First-principles data

* an isolated pair of neutral P and Fe atoms, lowest electronic state found, relative to the separate atoms: scalar-relativistic MP2 (remark: not checked against measurements; far from CCSD(T), as second order isn't enough) interatomic potential at 1.1 Å 31.39 eV, interatomic potential at 1.2 Å 18.98 eV, interatomic potential at 1.4 Å 5.440 eV
* dissociative (e,2e) ionization of gas-phase TaO(OH)3 to OH⁺ and neutral TaO(OH)2: B2GP-PLYP-D3(BJ)//ωB97X-D3(BJ) (remark: not checked against measurements) thermochemical reaction threshold ΔE(0 K) 18.46 eV
* ZrSiO4 in the amorphous state, reaction Si-O + H2O → Si-OH + H-O of one molecule with one Si-O bond, at one 1.64 Å bond picked for a low transition state, with the attacked Si bonded to 4 O, and the leaving O to 1 Si and 2 Zr at angles of 100° and 137° to the bond: r²SCAN on r²SCAN+rVV10 geometries (remark: barely checked against measurements; a learned potential made the glass; other bonds change too; probably about 0.2 eV too low, to judge by coupled cluster on molecules; the search is unsure in glasses with a metal; the highest of 2 saddles; the attacked bond doesn't fully break) reaction barrier measured from the free molecule and the empty glass 0.23 eV
* SiH2OC(CH3)(CHC(CH3)(O)) on Mo(321): rev-vdW-DF2 (remark: this method missed its lab check) formation energy ΔEf with respect to gaseous CH4, H2O, SiH4 and H2 0.32 eV
* In2O3 in the amorphous state, O atom (bonded to 4 In; 2.71 Å from the defect) at an O vacancy holding two H (charge 0; as two H on metals; the missing O was bonded to 4 In; nearest metals In at 1.8 Å, In at 2.4 Å, In at 2.5 Å, In at 3.1 Å and In at 3.7 Å): r2SCAN (remark: not checked against measurements; a learned potential made the glass; with the core hole its sign may differ) ΔEB(O 1s, initial state) with respect to the pristine-film O average 0.46 eV, initial-state chemical shift of the O 1s XPS binding energy from the same atom's defect-free value -0.07 eV
* bare TiN(100), surface Ti atom (bonded to 5 N, and to C of the adsorbate; level with the adsorbate-free surface's top heavy atom) beside intact adsorbed acetone, coverage 0.86 per nm²: r²SCAN on r²SCAN+rVV10 geometries net Bader charge of the titanium atom in the ground state 1.88 e, Bader charge of Ti with the core hole (hole charge included) 1.51 e
* adsorbate-free NiO(100), etch step *Ni + *OH + HBr(g) → *Ni-Br + H2O(g) (HBr turning OH into H2O; once the site has reacted with 1 HBr), 1.38 nm² cell: HSE06-D3(BJ)//r²SCAN+rVV10 (remark: not checked against measurements; no Hubbard U) energy of adsorption before the reaction step (negative if bound) -0.70 eV, net reaction energy including product desorption, relative to the separated reactants -0.26 eV, ΔE from separated reactants to adsorbed products, prior to desorption -0.07 eV
* amorphous gallium zinc oxide (Ga:Zn = 1:5 in atomic ratio) with interstitial hydrogen, 150-atom sample no. 4: r2SCAN (remark: a learned potential made the glass; the activation energy is too high, to judge by measurements) long-range Em from the lowest-energy site in the +1 charge state 1.01 eV
* RuO3F + F⁻ channel of DEA to gaseous RuO3F2: ωB97M-V//ωB97X-D3(BJ) (remark: not checked against measurements; the double hybrid and the other functionals disagree; spin-contaminated) thermochemical reaction threshold ΔE(0 K) -1.70 eV
* the gas-phase ion-pair formation e⁻ + InMe2(dmae) → InMe2⁻ + dmae⁺ (rearranged) + e⁻, dmae: 2-dimethylaminoethoxo: r²SCAN-D4//ωB97X-D3(BJ) (remark: not checked against measurements) thermochemical reaction threshold ΔE(0 K) 7.70 eV
* hydroxylated monoclinic HfO2(-111) surface (2.3 terminal OH/nm², 2.3 bridging OH/nm²), adsorbed product of the step O-HfBr3* + H2O → O-HfBr2(OH)* + HBr (earlier: HfBr4 binds at O-H and loses Br as HBr), coverage 0.76 per nm²: r²SCAN on r²SCAN+rVV10 geometries (remark: the product may have lower forms) adsorbate-induced VL shift vs. the surface before adsorption 0.08 eV
* N solute at the Σ5(210)[001] STGB in fcc Rh, one solute atom per 0.81 nm²: r2SCAN (remark: only its sign was checked against measurements; the host has moments that may be an artifact) solute-induced change in the work of separation per solute atom in the Rice-Wang model, lowest-energy site on either fracture surface (negative = embrittling) -1.18 eV, segregation-induced change in ideal work of fracture per unit area, solute at its most stable site on either fracture surface -0.23 J m⁻²
* 3C-carborundum, Na-for-Si substitution: r²SCAN with HSE06 band edges (remark: a charge may not be stable) (1-/2-) double acceptor level above the valence band 2.19 eV, (1-/2-) double acceptor level below the conduction band 0.03 eV
* zinc-blende SiC (3C, F-43m) containing 4.5×10²⁰ In atoms/cm³ in place of 0.926% of the C atoms, periodic array of neutral dopants, at the undoped r2SCAN lattice, no spin-orbit coupling: r2SCAN (remark: not checked against measurements) valence-band shift ΔEv relative to the undoped crystal, aligned at the host cores -0.066 eV, Bloch spectral weight of the VB edge 90 %, atom-projected weight of In at the valence band edge EV 0.5 %, valence band edge spin splitting (minority minus majority) 0.006 eV, shift of the conduction band minimum on doping, referenced to the host atomic cores 0.009 eV, remaining spectral weight at the bottom of the conduction band 97 %
* gas-phase reaction Hf(NMe2)3(OEt) → Hf(NMe2)3 + OEt: ωB97M(2)//PBE0-D3(BJ) (remark: not checked against measurements) BDE_298 509.2 kJ mol⁻¹
* gas-phase dissociative electron attachment e⁻ + Mo(NtBu)2Br2 → Mo(NtBu)Br2 + NtBu⁻: B2GP-PLYP-D3(BJ)//ωB97X-D3(BJ) (remark: not checked against measurements; the double hybrid and the other functionals disagree) thermochemical reaction threshold ΔE(0 K) 4.94 eV
* a-SiO2 (4.1 OH/nm²), Al atom (bonded to H and 2 C, and to O of the surface) of intact adsorbed AlHMe2, coverage 0.69 per nm²: HSE06 ΔSCF on r²SCAN+rVV10 geometries (remark: not checked against measurements; one small patch, and a learned potential made the glass; the surface is metastable, as it has a lower form; at best metastable, as a reacted form is lower) core-level Al 2p3/2 binding-energy shift (relative to Al bonded to H and 2 C in gaseous AlHMe2) -1.64 eV
* the gas-phase protolysis WOF4 + CH3OH → WO(CH3O)F3 + HF: CCSD(T)//ωB97X-D3(BJ) (remark: the same calculation in ωB97M-V missed its lab check on transition metals' reaction enthalpies) 298 K reaction enthalpy -3.1 kJ mol⁻¹
* amorphous 1:3:2 indium-gallium-zinc oxide, Zn atom (bonded to 4 O at 1.97 to 2.11 Å), defect-free, quenched sample 4: LAK on r²SCAN geometries (remark: such values missed their lab check; a learned potential made the glass; the sign means little, as η is near 1) C_Q(⁶⁷Zn) 15.0 MHz
* InGaZnO4 (amorphous, quench rate = 270 K/ps), Ga atom (bonded to 4 O; 3.23 Å from the defect) at interstitial H (charge -1; as H on metal; nearest metals Zn at 1.6 Å, In at 1.9 Å, Zn at 2.9 Å, In at 3.1 Å and Ga at 3.2 Å): HSE06 on r²SCAN geometries (remark: such values missed their lab check; a learned potential made the glass; usually not the lowest form at this charge) ⁷¹Ga quadrupole coupling C_Q (eQV_zz/h) 18.9 MHz
* the gas-phase dissociation MnCl(CO)4 → MnCl(CO)3 + CO: r²SCAN-D4//ωB97X-D3(BJ) (remark: not checked against measurements) energy required to break the bond at T = 0 K 1.11 eV
* amorphous 1:1:2 indium-gallium-zinc oxide, Ga atom (neighbours O at 1.89, 1.94, 1.94, 1.95 and 2.13 Å; nearest metal Zn at 2.80 Å; 1.7 Å from the defect) at an O vacancy (charge +2; the missing O was bonded to 2 Ga and 1 Zn; nearest metals Ga at 1.7 Å, Zn at 1.9 Å, Ga at 1.9 Å, Zn at 3.3 Å and In at 3.3 Å): LAK ΔSCF on r²SCAN geometries (remark: not checked against measurements; a learned potential made the glass; the structure isn't a minimum in HSE06; includes a lasting rearrangement of the glass; without the cell's charged background, about 0.2 eV higher per unit of positive charge) EB(Ga 2p) − ⟨EB(Ga 2p, defect-free film)⟩ 0.49 eV
* a free-standing (111) film of 5 cation layers cut from monoclinic (P21/c) Hf0.5Zr0.5O2, Hf and Zr in alternate planes, at -1.5% biaxial strain, bare: r²SCAN+rVV10 (remark: not checked against measurements) ⟨dM–O⟩ for μ_2-O at the higher-E_vac surface 1.99 Å, mean QTAIM charge of O coordinated by 2 cations at the surface with the higher vacuum level -1.25 e, ⟨dM–O⟩ for μ_3-O at the higher-E_vac surface 2.14 Å, mean QTAIM charge of O coordinated by 3 cations at the surface with the higher vacuum level -1.33 e, ⟨dM–O⟩ for μ_4-O at the higher-E_vac surface 2.20 Å, mean QTAIM charge of O coordinated by 4 cations at the surface with the higher vacuum level -1.34 e
* gas-phase reaction MoOCl4 + Si(OSiH3)3 → MoOCl3 + SiCl(OSiH3)3, second reactant: a molecular model of an E′ centre, which is a threefold Si with an unpaired electron; surface modeled: silica: ωB97X-D3(BJ) reacting Mo-Cl bond length in reactant 1 2.27 Å, Mayer bond order of the reacting Mo-Cl bond in the first reactant 1.09, atomic charge of Mo in the first reactant from Hirshfeld population analysis 0.82 e